Simulation summary

Mg at the (101̄2)[12̄10] symmetric tilt boundary in hexagonal close-packed Ru, solute in place of Ru, solute density per area 1.46 nm⁻² by r2SCAN meta-GGA → shortest Mg-Ru distance 2.63 Å, Bader charge of the Mg solute 1.60 e, expansion normal to the boundary, relative to the clean one 0.04 Å